{"compound": "RbPbTlBr6", "space_group": "P312", "system": "(11-20) surface, 7.5 Å film", "method": "DFT-PBEsol", "ionisation energy [eV]": 6.66}
{"compound": "TiCo2Al2", "space_group": "I4/mmm", "system": "Hf substituting for Ti, 1 in 5", "method": "DFT-PBEsol", "net magnetic moment of the simulation cell (spin only) [μB]": 12.86, "largest local magnetic moment (spin contribution) [μB]": 1.334}
{"compound": "ordered Cd₀.₆Zn₀.₄S₀.₆Te₀.₄", "space_group": "Cm", "system": "Al incorporated on the Cd sublattice (Al(Cd)) (site 2 of 3), substitution level 1/9", "method": "DFT (r2SCAN)", "calculated maximum gap around the Fermi energy [eV]": 1.114, "calculated HOMO-LUMO energy gap ΔEHL [eV]": 0.000}
{"compound": "Ni4Si", "space_group": "I4/m", "system": "(110) surface, 3.8 Å film", "method": "DFT-PBEsol", "γ_surf [J/m²]": 2.81}
{"compound": "YScPt₂(1 1 0)", "space_group": "Fm3̄m", "system": "film thickness 4.8 Å", "method": "hybrid DFT (HSE06)", "calculated electronic band gap [eV]": 0.00}
{"compound": "CoAl₂S₄", "space_group": "I4₁/amd", "system": "Ge incorporated on the Al sublattice (Ge(Al)), substitution level 1/8", "method": "r2SCAN+rVV10", "remark": "not the ground state", "net magnetic moment of the simulation cell (spin only) [μB]": 11, "largest local magnetic moment (spin contribution) [μB]": 2.366}
{"compound": "Sr4Al6O12S", "space_group": "I-43m", "system": "Sn substituting for Al, 1 in 12", "method": "DFT-PBEsol", "remark": "doubtful: the moment doesn't fit the electron count, so bands are partly filled on this k-mesh", "calculated maximum gap around the Fermi energy [eV]": 2.254, "calculated HOMO-LUMO energy gap ΔEHL [eV]": 0.000}
{"compound": "MgCu2-type BaPt₂", "system": "Fe incorporated on the Pt sublattice (Fe(Pt)), substitution level 1/16", "method": "DFT (r2SCAN)", "substitution energy [eV]": 1.87}
{"compound": "WAl₃", "space_group": "Pmm2", "system": "neutral Al monovacancy (V(Al)) (site 3 of 3), calculated in a cell of 32 atoms", "method": "rev-vdW-DF2", "N(E) within ~0.4 eV of EF [states/eV per atom]": 0.366}
{"compound": "Zr3In2Al", "space_group": "P4/mmm", "method": "hybrid DFT (HSE06)", "B0 [GPa]": 104}
{"compound": "Hf₄C₂AsSe(112̄0)", "space_group": "P6̄m2", "system": "film thickness 5.1 Å", "method": "r2SCAN+SOC", "calculated electronic band gap [eV]": 0.00}
{"compound": "Au₂CuAlTe₄", "space_group": "I4̄2m", "method": "DFT (r2SCAN)", "N(E) within ~0.4 eV of EF [states/eV per atom]": 0.493}
{"compound": "GeSiCSn", "space_group": "Cm", "method": "hybrid DFT (HSE06)", "N(E) within ~0.4 eV of EF [states/eV per atom]": 0.015}
{"compound": "TaTi2Si3", "space_group": "P2/m", "system": "neutral Ta vacancy, 36-atom cell", "method": "hybrid DFT (HSE06)", "N(E) within ~0.4 eV of EF [states/eV per atom]": 0.423}
{"compound": "Ge₃PO₄F₃", "space_group": "P1", "system": "neutral F interstitial (Fᵢ), calculated in a cell of 33 atoms", "method": "TPSSh", "remark": "doubtful", "calculated maximum gap around the Fermi energy [eV]": 1.927}
{"compound": "cubic LaMn₇O₁₂", "method": "PBEsol+DMFT", "maximum PM-phase persistent d-shell moment [μB]": 3.957, "max. d-shell μ_inst [μB]": 4.035}
{"compound": "ZnCdHgS₃", "space_group": "Cc", "method": "hybrid DFT (HSE06)", "B0 [GPa]": 64}
{"compound": "SrMgGe(0 0 1)", "space_group": "Pnma", "system": "film thickness 4.2 Å", "method": "hybrid DFT (HSE06)", "conduction band minimum below the vacuum level [eV]": 1.90}
{"compound": "ordered In₀.₃₇₅Al₀.₆₂₅P", "space_group": "R3m", "system": "neutral Al interstitial (Alᵢ), supercell size: 48 atoms, reference: pure elements", "method": "DFT (LDA)", "remark": "doubtful: it includes the strain energy of another functional's geometry", "defect formation energy [eV]": 2.67}
{"compound": "Fe₄CoGa₂", "space_group": "R3̄m", "system": "Os incorporated on the Fe sublattice (Os(Fe)) (next to 3 Co, 7 Fe and 4 Ga), substitution level 1/16", "method": "r2SCAN+rVV10", "remark": "doubtful", "net magnetic moment of the simulation cell (spin only) [μB]": 44.06}
{"compound": "NbCo2Ga", "space_group": "Fm-3m", "system": "(110) surface, 6.2 Å film", "method": "PBEsol+DMFT", "maximum PM-phase persistent d-shell moment [μB]": 0.275, "max. d-shell μ_inst [μB]": 1.745, "quasiparticle mass enhancement": 1.415}
{"compound": "ordered ZnSe₀.₂Te₀.₈", "space_group": "I4̄", "method": "evGW0@r2SCAN", "calculated electronic band gap [eV]": 2.57}
{"compound": "Mg₅Rh₆Cu(0 0 1)", "space_group": "Immm", "system": "film thickness 13.0 Å", "method": "hybrid DFT (HSE06)", "calculated electronic band gap [eV]": 0.00}
{"compound": "gallium-III", "method": "DFT (r2SCAN)", "a [Å]": 2.832, "c-axis lattice parameter [Å]": 4.456, "density ρ [g/cc]": 6.478, "nearest-neighbor distance averaged over all atoms [Å]": 2.832, "average distance d_avg from Ga to the 12 nearest atoms [Å]": 2.941, "experiment": "Ga (Cmce): density = 5.904 g/cm³ (near STP)"}
{"compound": "InRhF₆", "space_group": "C2/m", "system": "nanosheet, 1 layer thick", "method": "PET-MAD-S 1.6+D3(BJ) (machine-learned potential)", "cleaving energy [J/m²]": 0.35}
{"compound": "Ca₂AuBi(1 1 0)", "space_group": "Fm3̄m", "system": "film thickness 10.6 Å", "method": "vdW-DF2", "remark": "doubtful: it includes the strain energy of another functional's geometry", "γ_surf [J/m²]": 0.47}
{"compound": "Nb₄WGe₃(1 0 0)", "space_group": "I4/mcm", "system": "film thickness 10.0 Å", "method": "PBEsol+DMFT", "maximum PM-phase persistent d-shell moment [μB]": 0.224, "max. d-shell μ_inst [μB]": 1.804, "quasiparticle mass enhancement": 1.118}
{"compound": "Ge₂TeSe₆", "space_group": "C2/m", "method": "rev-vdW-DF2", "V/N [A^3/atom]": 24.5}
{"compound": "MgCrF6", "space_group": "P312", "system": "neutral F interstitial, 24-atom cell", "method": "r2SCAN+rVV10", "net magnetic moment of the simulation cell (spin only) [μB]": 5, "largest local magnetic moment (spin contribution) [μB]": 1.711}
{"compound": "Rb₂NaLaF₆(1 0 0)", "space_group": "I4/m", "system": "film thickness 9.5 Å", "method": "hybrid DFT (HSE06)", "ionisation energy [eV]": 7.80}
{"compound": "Zr4Zn2In5", "space_group": "P2/m", "system": "Hg substituting for Zn, 25% Hg", "method": "DFT (r2SCAN)", "N(E) within ~0.4 eV of EF [states/eV per atom]": 0.431}
{"compound": "Ba₄Ge₂O", "space_group": "P2₁/m", "method": "r2SCAN+SOC", "N(E) within ~0.4 eV of EF [states/eV per atom]": 0.289}